- amorphous InGaZnO4 of low density (5.53 g/cm³), O atom (bonded to 2 Ga and 1 Zn; 2.95 Å from the defect) at interstitial H (charge -1; as H on metal; nearest metals Ga at 1.6 Å, Zn at 2.0 Å, Ga at 2.6 Å, Zn at 3.1 Å and In at 3.2 Å): r²SCAN (remark: such values missed their lab check; a learned potential made the glass; usually not the lowest form at this charge; the sign means little, as η is near 1) ¹⁷O quadrupolar coupling constant C_Q 4.33 MHz, quadrupole asymmetry parameter η 0.95